Computed values

HSE06-D3(BJ)//r2SCAN+rVV10 run on fluorinated wurtzite ZnO(10-10) with 11.9 F/nm², reaction Zn(CF3COO)* + F* → Zn vacancy + ZnF(CF3COO)(g) at a top Zn atom (originally bonded to 4 F and 1 O), A = 1.34 nm² per surface cell (remark: not checked against measurements; the surface is metastable, as it has a lower form) finished: desorption energy of the etch product = 2.70 eV
LAK with a full core hole on r2SCAN geometries run on a-InGaZnO4 (low density, 5.53 g/cc), O atom (neighbours Ga at 1.83 Å (which has 4 O), Zn at 1.96 Å (4 O), In at 2.06 Å (5 O)), sample 4, generated by quenching, no defect introduced, smeared by 1 eV, energy axis anchored to the peak position measured for ZnO (remark: not checked against measurements; a learned potential made the glass) finished: peak cross-section of the O K-edge absorption (1st of 2 peaks) = 0.97 Mb, peak cross-section of the O K-edge absorption (2nd of 2 peaks) = 0.56 Mb
r2SCAN+rVV10 run on Si42C10O64 model of amorphous silicon oxycarbide containing 9 at.% carbon and no hydrogen, reaction Si-O + HCl → Si-Cl + H-O of one molecule with one Si-O bond, at one 1.7 Å bond picked for a low transition state, with the attacked Si bonded to 3 O and 1 C, and the leaving O to 2 Si at an angle of 125° to the bond, before the molecule comes (remark: the glass is a bond-switching model) finished: Bader charge of the attacked Si = 3.09 e, Bader charge of the leaving O = -1.61 e
LDA on r2SCAN+rVV10 geometries run on a free-standing (101) film of 5 cation layers cut from tetragonal (P42/nmc) Hf0.5Zr0.5O2, indexed on a 3.6 × 3.6 × 5.2 Å cell, Hf and Zr in alternate planes, with 2 H2O taken up on each face per 45 Å² cell (remark: the same calculation in r2SCAN+rVV10 missed its lab check; it may have no barrier to the lower form; only metastable) finished: surface energy (mean of both faces, relative to the crystal and free H2O at 0 K) = 0.25 J/m2, energy change from the bare film (per H2O taken up, negative if favorable) = -1.677 eV
hybrid DFT (HSE06) run on sodium- and indium-codoped wurtzite ZnO, with 8.33% and 8.33% of cation sites occupied, respectively, single-domain, fully relaxed Zn40Na4In4O48 supercell, one special quasi-random structure (remark: not checked against measurements) finished: piezoelectric constant e33 = 1.22 C/m², piezoelectric constant e31 = -0.56 C/m², piezoelectric constant e15 = -0.42 C/m², piezoelectric constant e31,f of a clamped film = -1.21 C/m²
HISS run on V_O defect in the interface region of Al2O3 on GaN(0001), a-Al2O3/GaN(0001) Ga-face, interface 1, 0.8 Å into the a-Al2O3 (remark: one site in one model; a lower structure may be missing; the same calculation in HSE06 missed its lab check) finished: transition level above valence band of GaN (+2/0) = 2.47 eV
r2SCAN-D4//ωB97X-D3(BJ) run on gas-phase dissociative ionization e⁻ + nOctSH → CH3CH2CH2CH2CH2CH2CH2CH2 + SH⁺ + 2 e⁻, parent molecule: 1-octanethiol (remark: not checked against measurements) finished: thermochemical threshold energy at 0 K = 13.29 eV
r2SCAN-D4//ωB97X-D3(BJ) run on gaseous AsOF2, name: difluorooxoarsenic (remark: not checked against measurements) finished: vertical ionization energy = 11.97 eV, adiabatic ionization energy = 11.03 eV, vertical electron affinity = 3.50 eV, adiabatic electron affinity = 3.87 eV, anion vertical detachment energy = 4.12 eV
B2GP-PLYP-D3(BJ)//ωB97X-D3(BJ) run on gaseous GeH3Me, name: methylgermane (remark: not checked against measurements) finished: vertical ionization energy = 11.24 eV, adiabatic ionization energy (the cation is in loosely held pieces) = 9.66 eV
optB88-vdW//rev-vdW-DF2 run on NbAl3 (I4/mmm), (100) surface, axes: 3.8 × 3.8 × 8.6 Å (remark: not checked against measurements) finished: work function = 4.53 eV
RPBE//rev-vdW-DF2 run on Rh(C2H4)Cp adsorbed on Al/Rh-terminated RhAl(110) (remark: the same calculation in rev-vdW-DF2 missed its lab check) finished: formation energy (against Rh(s), CH4(g) and H2(g)) = 9.03 eV
PBE0-D3(BJ)/SMD//B3LYP-D4 run on cleavage of the Si–C bond in Si(OH)3-C(SiH3)3 (model cluster for SiC or SiCO) by aqueous OH⁻, explicit solvation by 3 further H2O, 1 mol dm⁻³ etchant, by an associative mechanism (remark: this method missed its lab check) finished: Gibbs energy barrier at 25 °C (largest rise from the reactants or any minimum reached first) = 68.0 kJ/mol, log10 of the Eyring rate per bond in s⁻¹ (25 °C, 1 mol/L of etchant) = 0.9